DFT results

At the HSE06 level, a nearest-neighbor N_{Ge}–C_{Ge} pair in diamond-cubic Ge (at the measured lattice, charge -2, spin 1/2, about C1 symmetry, nucleus: Ge with 4 Ge at 2.45 to 2.54 Å, 5.61 Å from the atom with the most spin) (remark: probably depends on the cell's size; rough, as it's sensitive to the k-mesh; the isotropic part lacks core polarization) shows a principal ⁷³Ge hyperfine value (smallest in size) of -22.3 MHz, a principal ⁷³Ge hyperfine value (middle in size) of -22.9 MHz and a principal ⁷³Ge hyperfine value (largest in size) of -33.3 MHz.